DFT results

Within r²SCAN, pyrochlore yttrium hafnate(211) surface (#227) is found to have a surface energy γ of 1.83 J/m². AgHgSF(011) surface (#51) was studied in r²SCAN, where its surface energy γ equals 0.26 J/m². The (202̄1) facet of MgNiTe₂ (magnesium nickel telluride) (#164) was studied in r²SCAN, where its surface energy γ equals 0.49 J/m². Within r2SCAN+rVV10, the (110) facet of La₃YO (lanthanum yttrium oxide) (#221) (remark: perhaps lowered by a distortion) is found to have a surface energy γ of 1.12 J/m². Within r²SCAN, intermetallic FeCo₄Ni₄(100) surface (#139) is found to have a surface energy γ of 2.54 J/m². Within r²SCAN, intermetallic YCu₄Zn₈(111) surface (#139) is found to have a surface energy γ of 1.36 J/m². Within r2SCAN+rVV10, the (010) surface of Mg3Te2S (Cc) is found to have a surface energy γ of 0.54 J/m². intermetallic DyMgAl(0001) surface (#189) was studied in r²SCAN, where its surface energy γ equals 1.37 J/m². The (101̄1) facet of NbCrSi (niobium chromium silicide) (#189) (no spin) was studied in GGA-PBEsol, where its surface energy γ equals 3.10 J/m². The (310) facet of MgCd₃Se₄ (magnesium cadmium selenide) (#215) was studied in r2SCAN+rVV10 (remark: perhaps lowered by a distortion), where its surface energy γ equals 0.63 J/m². Within r²SCAN, the (21̄1̄2) facet of BaMg₂Cl₆ (barium magnesium chloride) (#162) is found to have a surface energy γ of 0.28 J/m². Within r²SCAN, the (101̄0) facet of Bi₆IrO₁₂ (bismuth iridium oxide) (#148) is found to have a surface energy γ of 0.37 J/m². Within r²SCAN, the (10-10) surface of Nb4AlC3 (P63/mmc) is found to have a surface energy γ of 2.11 J/m². Within r²SCAN, the (101̄2) facet of BiMn₂O₆ (bismuth manganese oxide) (#162) is found to have a surface energy γ of 0.69 J/m². Within r²SCAN, the (103) facet of Ca₂PtN₂ (calcium platinum nitride) (#71) is found to have a surface energy γ of 1.01 J/m². Within r²SCAN, intermetallic ZnAl₂(011̄2) surface (#164) is found to have a surface energy γ of 0.90 J/m².